{"formula": "CuSb2", "sg": "Pnnm", "xc": "DFT (r2SCAN)", "magnetic moment [Bohr magnetons per atom]": 0.0}
{"formula": "Ga2RhCo", "sg": "#225", "xc": "DFT (PBEsol)", "remark": "the magnetic order is undecided", "magnetic moment [Bohr magnetons per atom]": 0.0}
{"formula": "CuYSe2", "sg": "#156", "xc": "DFT (r2SCAN)", "magnetic moment [Bohr magnetons per atom]": 0.0}
{"formula": "Ti3AgTe6", "sg": "#162", "xc": "DFT (r2SCAN)", "remark": "the magnetic order is undecided", "magnetic moment [Bohr magnetons per atom]": 0.1}
{"formula": "Ni16Co13", "sg": "#217", "xc": "DFT (r2SCAN)", "magnetic moment [Bohr magnetons per atom]": 1.2}
{"formula": "HgCaO2", "sg": "#166", "xc": "DFT (r2SCAN)", "magnetic moment [Bohr magnetons per atom]": 0.0}
{"formula": "PbK2I4", "sg": "#65", "xc": "HSEsol", "magnetic moment [Bohr magnetons per atom]": 0.0}
{"formula": "Ta2PdO7", "sg": "#15", "xc": "DFT (r2SCAN)", "magnetic moment [Bohr magnetons per atom]": 0.0}
{"formula": "WNa6N4", "sg": "#186", "xc": "DFT (r2SCAN)", "magnetic moment [Bohr magnetons per atom]": 0.0}
{"formula": "Sr3LiNH4", "sg": "#140", "xc": "DFT (r2SCAN)", "magnetic moment [Bohr magnetons per atom]": 0.0}
{"formula": "SrHf2N3", "sg": "P-3m1", "xc": "DFT (r2SCAN)", "magnetic moment [Bohr magnetons per atom]": 0.0}
{"formula": "RbB4N4", "sg": "#187", "xc": "DFT (r2SCAN)", "magnetic moment [Bohr magnetons per atom]": 0.0}
{"formula": "WTa3N4", "sg": "#187", "xc": "DFT (PBEsol)", "magnetic moment [Bohr magnetons per atom]": 0.0}
{"formula": "Ti3AgSe6", "sg": "#162", "xc": "HSEsol", "remark": "the magnetic order is undecided", "magnetic moment [Bohr magnetons per atom]": 0.0}
{"formula": "HfBa2S4", "sg": "#139", "xc": "r2SCAN+rVV10", "magnetic moment [Bohr magnetons per atom]": 0.0}
{"formula": "Co18Ge17B", "sg": "Cm", "xc": "DFT (r2SCAN)", "magnetic moment [Bohr magnetons per atom]": 0.0}
{"formula": "η-Ni2Nb3Si", "xc": "DFT (r2SCAN)", "magnetic moment [Bohr magnetons per atom]": 0.0}
{"formula": "TaAuN2", "sg": "#166", "xc": "DFT (r2SCAN)", "magnetic moment [Bohr magnetons per atom]": 0.0}
{"formula": "Mo2RbO4", "sg": "#15", "xc": "DFT (r2SCAN)", "magnetic moment [Bohr magnetons per atom]": 0.0}
{"formula": "BiSb2I9Br6Cl18", "sg": "#2", "xc": "rev-vdW-DF2", "magnetic moment [Bohr magnetons per atom]": 0.0}
{"formula": "Cu5Au3Te", "sg": "P4/nmm", "xc": "DFT (r2SCAN)", "magnetic moment [Bohr magnetons per atom]": 0.0}
{"formula": "Ni5InS2", "sg": "I4/mmm", "xc": "DFT (r2SCAN)", "remark": "the magnetic order is undecided", "magnetic moment [Bohr magnetons per atom]": 0.0}
{"formula": "SnTa2", "sg": "#129", "xc": "r2SCAN+rVV10", "magnetic moment [Bohr magnetons per atom]": 0.0}
{"formula": "Li10Lu10O19", "sg": "C2", "xc": "DFT (r2SCAN)", "magnetic moment [Bohr magnetons per atom]": 0.0}
{"formula": "ZnBeAsI", "sg": "#156", "xc": "r2SCAN+rVV10", "magnetic moment [Bohr magnetons per atom]": 0.0}
{"formula": "Ir3Ni7", "sg": "#12", "xc": "DFT (r2SCAN)", "magnetic moment [Bohr magnetons per atom]": 0.8}
{"formula": "LaCu3O4", "sg": "Pm-3n", "xc": "DFT (PBEsol)", "magnetic moment [Bohr magnetons per atom]": 0.0}
{"formula": "LiSi4Te", "sg": "#164", "xc": "r2SCAN+rVV10", "magnetic moment [Bohr magnetons per atom]": 0.0}
{"formula": "AlMgCsH6", "sg": "#74", "xc": "DFT (r2SCAN)", "magnetic moment [Bohr magnetons per atom]": 0.0}
{"formula": "GaSr3N3", "sg": "#176", "xc": "r2SCAN+rVV10", "magnetic moment [Bohr magnetons per atom]": 0.0}
{"formula": "molybdenite (MoS2)", "sg": "#194", "xc": "vdW-DF-cx", "magnetic moment [Bohr magnetons per atom]": 0.0}
{"formula": "HfCu3LiTeS3", "sg": "#160", "xc": "hybrid DFT (HSE06)", "magnetic moment [Bohr magnetons per atom]": 0.0}